DFT results

Q: What does r2SCAN+rVV10 give for C2H6O2N4 (P21/c)?
A: The energy above the hull (EAH) is 226 meV atom⁻¹, the cohesive energy of the solid is 4.23 eV per atom and the calculated density is 1.80 g/cm3.

Q: What does DFT-r2SCAN give for RbLu2CuSe3S (Cmcm)?
A: The mean Bader atomic volume of rubidium is 25.2 Å^3, the mean Bader atomic volume of lutetium is 14.7 Å^3, the mean Bader atomic volume of copper is 13.8 Å^3, the mean Bader atomic volume of selenium is 33.4 Å^3 and the mean Bader atomic volume of sulfur is 27.4 Å^3.